Computed values

MoN$_{2}$H (P3m1) by a learned potential, which relaxed it where DFT didn't -> volume, as a learned potential alone relaxes it 9.73 Å³ per atom, formation energy, as a learned potential alone relaxes it -0.119 eV per atom, energy above rivals, as a learned potential alone relaxes it 237 meV per atom
Rh3S4 (C2/m) by the learned potential PET-MAD, at its own relaxed structure and not DFT's -> volume, as a learned potential alone relaxes it 16.22 Å³ per atom, formation energy, as a learned potential alone relaxes it -0.563 eV per atom, energy above rivals, as a learned potential alone relaxes it 63 meV per atom
NiPtBeSi$_{2}$ (P3m1) by a learned potential, which relaxed it where DFT didn't -> volume, as a learned potential alone relaxes it 12.56 Å³ per atom, formation energy, as a learned potential alone relaxes it -0.423 eV per atom, energy above rivals, as a learned potential alone relaxes it 99 meV per atom
Ba$_{3}$Au$_{2}$ (P4/mbm) by a learned potential, which relaxed it where DFT didn't -> volume, as a learned potential alone relaxes it 35.46 Å³ per atom, formation energy, as a learned potential alone relaxes it -0.536 eV per atom, energy above rivals, as a learned potential alone relaxes it 15 meV per atom
dinickel boride (Ni$_{2}$B) (Fm$\bar{3}$m) by a learned potential, which relaxed it where DFT didn't -> volume, as a learned potential alone relaxes it 9.37 Å³ per atom, formation energy, as a learned potential alone relaxes it -0.209 eV per atom, energy above rivals, as a learned potential alone relaxes it 77 meV per atom
KAg$_{2}$S$_{2}$ (I4/mmm) by the learned potential PET-MAD, at its own relaxed structure and not DFT's -> volume, as a learned potential alone relaxes it 22.21 Å³ per atom, formation energy, as a learned potential alone relaxes it -0.485 eV per atom, energy above rivals, as a learned potential alone relaxes it 86 meV per atom
CaRh$_{2}$P$_{2}$ (I4/mmm) by the learned potential PET-MAD, at its own relaxed structure and not DFT's -> volume, as a learned potential alone relaxes it 15.59 Å³ per atom, formation energy, as a learned potential alone relaxes it -1.063 eV per atom, energy above rivals, as a learned potential alone relaxes it 26 meV per atom
Lu$_{4}$TaAgHg$_{2}$ (I4/mmm) by a learned potential, which relaxed it where DFT didn't -> volume, as a learned potential alone relaxes it 22.64 Å³ per atom, formation energy, as a learned potential alone relaxes it -0.189 eV per atom, energy above rivals, as a learned potential alone relaxes it 221 meV per atom
Mo$_{2}$BeB$_{2}$ (P4/mbm) by a learned potential, which relaxed it where DFT didn't -> volume, as a learned potential alone relaxes it 9.92 Å³ per atom, formation energy, as a learned potential alone relaxes it -0.362 eV per atom, energy above rivals, as a learned potential alone relaxes it 55 meV per atom
Ti$_{2}$NiBe$_{3}$ (R$\bar{3}$m) by a learned potential, which relaxed it where DFT didn't -> volume, as a learned potential alone relaxes it 11.29 Å³ per atom, formation energy, as a learned potential alone relaxes it -0.240 eV per atom, energy above rivals, as a learned potential alone relaxes it 32 meV per atom
LuOs$_{3}$Si$_{2}$ (P6/mmm) by a learned potential, which relaxed it where DFT didn't -> volume, as a learned potential alone relaxes it 15.83 Å³ per atom, formation energy, as a learned potential alone relaxes it -0.359 eV per atom, energy above rivals, as a learned potential alone relaxes it 200 meV per atom
La$_{6}$Si$_{4}$Br$_{5}$ (C2/m) by a learned potential, which relaxed it where DFT didn't -> volume, as a learned potential alone relaxes it 29.78 Å³ per atom, formation energy, as a learned potential alone relaxes it -1.398 eV per atom, energy above rivals, as a learned potential alone relaxes it 80 meV per atom
La$_{3}$Ir$_{2}$C$_{2}$Br$_{2}$ (Immm) by a learned potential, which relaxed it where DFT didn't -> volume, as a learned potential alone relaxes it 22.08 Å³ per atom, formation energy, as a learned potential alone relaxes it -1.022 eV per atom, energy above rivals, as a learned potential alone relaxes it 78 meV per atom
LaLuF$_{6}$ (Amm2) by a learned potential, which relaxed it where DFT didn't -> volume, as a learned potential alone relaxes it 12.73 Å³ per atom, formation energy, as a learned potential alone relaxes it -4.387 eV per atom, energy above rivals, as a learned potential alone relaxes it 72 meV per atom
TaHgPbBi (P4/nmm) by a learned potential, which relaxed it where DFT didn't -> volume, as a learned potential alone relaxes it 25.91 Å³ per atom, formation energy, as a learned potential alone relaxes it 0.081 eV per atom, energy above rivals, as a learned potential alone relaxes it 81 meV per atom
In$_{2}$N (P3m1) by a learned potential, which relaxed it where DFT didn't -> volume, as a learned potential alone relaxes it 19.14 Å³ per atom, formation energy, as a learned potential alone relaxes it 0.055 eV per atom, energy above rivals, as a learned potential alone relaxes it 80 meV per atom